Computed values

formula, space group, functional, density of states within about 0.4 eV of the Fermi level [states/eV per atom]
Zn6Au8TiHf, Cmmm, WC, 0.456